First-principles data

According to LAK on r²SCAN geometries, an O atom (bonded to 2 In and 2 Ga; 2.87 Å from the defect) at an O vacancy holding one H (charge -1; as H on metal; the missing O was bonded to 2 Ga and 1 Zn; nearest metals Zn at 1.6 Å, Ga at 1.8 Å, Ga at 1.9 Å, Zn at 3.2 Å and In at 3.3 Å) in amorphous InGaZnO4 (remark: such values missed their lab check; a learned potential made the glass; it may ionize in a larger cell; metals trap two of the electrons, and in HSE06 such forms are almost never as stable as charge +1) has a ¹⁷O quadrupolar coupling constant C_Q of 3.23 MHz.